* TiSi5Mo2Ru4 (No. 139): WC (remark: doubtful: it includes the strain energy of another functional's geometry) ΔE_mix vs. P4/mmm Ti3MoRu2 and P4/mmm Si3MoRu2 -71.65 meV atom⁻¹